KAlSe2 (I-42d), at 2 GPa | PBEsol | calculated direct band gap 2.583 eV
WTiSi2 (Pmn21), -1.2% biaxial strain in the (010) plane | r2SCAN | N(E) within ~0.2 eV of E_F 0.464 states/eV per atom | strain energy 4.861 meV per atom | half-trace of the in-plane stress tensor (compression negative) -4.168 GPa
Li2CN2 (I4/mmm) | HSE06@PBE | calculated direct band gap 4.828 eV
AgYPo2 (P4/mmm) | HSE06 | calculated band gap E_g 0.00 eV
Nb2MnRu3 (P4/mmm) | PET-OMat-S (machine-learned potential) (remark: not the ground state) | ΔE_f -0.16 eV per atom
Rb2MgCdF6 (Fm-3m) | SevenNet-l3i5+D3(BJ) (machine-learned potential) | atomic volume 15.5 Å^3/atom
Ag2SnSiTe4 (P1), +4.5% uniaxial strain along [010] | PBEsol (remark: doubtful: the gap is so narrow that the bands may be inverted) | electron effective mass 0.54 m0
CoNi2Pd (P4/mmm), +1% biaxial strain in the (001) plane | MACE-MPA-0 (machine-learned potential) | atomic volume 12.3 Å^3/atom
ScCu2Zn (P4/mmm) | PBEsol | N(E) within ~0.2 eV of E_F 0.517 states/eV per atom | average electron speed at the Fermi level 5.313 10⁵ m/s | polycrystalline shear modulus in the Voigt-Reuss-Hill approximation 41.22 GPa | Young's modulus (Voigt–Reuss–Hill average) 110.1 GPa | C11 131.0 GPa | C12 99.09 GPa
ScGa2InN4 (Pmm2) | PBEsol (remark: doubtful) | hole effective mass m_h* harmonically averaged over directions 0.849 m0
MgNbRh2 (Fm-3m), on the lattice of MgNbFe2 | HISS | N(E) within ~0.2 eV of E_F 0.639 states/eV per atom | average electron speed at the Fermi level 3.596 10⁵ m/s | C11 57.17 GPa | C12 186.2 GPa | C44 54.66 GPa
MnPd2Ga (Fm-3m) | AM05 | N(E) within ~0.2 eV of E_F 0.496 states/eV per atom | average electron speed at the Fermi level 6.497 10⁵ m/s | spin polarisation of the electronic states near the Fermi level -20.62 % | maximum site-projected spin moment 3.797 μB
Cu6Se (R-3m) | r2SCAN | mass per unit volume 8.343 g/cm^3 | average nearest-neighbor distance ⟨d_NN⟩ 2.455 Å | cell length a 4.035 Å | unit-cell parameter c 19.49 Å | Cu-site bond length averaged over the 14 nearest neighbours 2.737 Å
4H-SnS2, +2% uniaxial strain along [11-20], other dimensions held | HSE06+D3 | average nearest-neighbor distance ⟨d_NN⟩ 2.549 Å | shortest Sn–neighbor distance in the first coordination shell 2.549 Å | d_max from Sn to its first coordination shell 2.577 Å
Ti2TaVN2 (P4mm) | r2SCAN+rVV10 | optical reflectance for 589 nm light 53.75 % | refractive index at 589 nm 2.848 | imaginary refractive index (589 nm) 3.134 | refractive index at 193 nm 1.688 | imaginary refractive index (193 nm) 2.320
YHfNO2 (I212121), at 20 GPa | HSE06 | electron effective mass 0.52 m0
AgZnNbO4 (I-4), on the lattice of AgZnVO4 | LDA | calculated band gap E_g 1.84 eV
HfPb2 (Cmcm) | r2SCAN | mass per unit volume 13.14 g/cm^3 | average nearest-neighbor distance ⟨d_NN⟩ 3.098 Å | cell length a 4.295 Å | length of lattice vector b 15.78 Å | unit-cell parameter c 4.424 Å | mean first-shell distance at the Pb site 3.155 Å
CsRbCu2H4 (F-43m) | r2SCAN | calculated band gap E_g 2.26 eV
YOBr (R-3m), on the lattice of YOCl | HSE06+D3 | C33 92.77 GPa | C44 19.77 GPa | Poisson's ratio from the Hill-averaged bulk and shear moduli 0.304
MoS2 (P-6m2) | mBJ | strong-absorption edge at α = 10 × 10⁴ cm⁻¹ 1.813 eV | optical reflectance for 589 nm light 36.68 % | refractive index at 589 nm 3.980 | imaginary refractive index (589 nm) 0.585 | refractive index at 193 nm 1.681 | imaginary refractive index (193 nm) 2.406; vs observed: MoS2 (molybdenite, P63/mmc): refractive index 4.7 (at 589.3 nm)
Co8Sn (I4/mmm), no spin | WC | N(E) within ~0.4 eV of E_F 2.221 states/eV per atom
Rb2SrSn2S4 (C2/m), +2% biaxial strain in the (001) plane | PBEsol | strain energy 3.569 meV per atom | half-trace of the in-plane stress tensor (compression negative) 0.971 GPa
Ga2Al2AsSb3 (Pmm2), Pm order | r2SCAN50 (remark: doubtful: it includes the strain energy of another functional's geometry) | energy relative to the ordered Pmm2 structure 1.026 meV per atom